Calculated properties

rVV10 gives Ti3S4Te2 (P3m1, #156) a calculated energy band gap of 0.00 eV.
HSE06 predicts that CoBiS (Pmn21) (+0.75% biaxial strain in the (010) plane) (remark: doubtful) has a calculated energy band gap of 0.31 eV.
evGW0@r2SCAN gives AlBP2 (Pmn21, #31) (+2.4% strain applied along the [001] axis) a calculated energy band gap of 1.49 eV.
revTPSS gives Ti2Rh (I4/mmm) (-3% uniaxial strain along [001]) a calculated energy band gap of 0.00 eV. Experimentally, unstrained Ti2Rh (phase not stated) has a band gap of 0 eV (a metal, no gap).
HSE06 gives ordered Cd0.25Hg0.75Te (P-43m, #215) a calculated energy band gap of 0.30 eV.
PBEsol+DMFT gives Ti3Mn2Fe (P4/mmm, #123) ((001) biaxial strain, ε = -1.5%) a calculated energy band gap of 0.00 eV.
r2SCAN gives ZrSi2C3 (I-4m2) a calculated energy band gap of 0.55 eV.
HSE06 predicts that TiCrC2 (R3m, #160) (in the unit cell of TiMoC2) has a calculated energy band gap of 0.00 eV.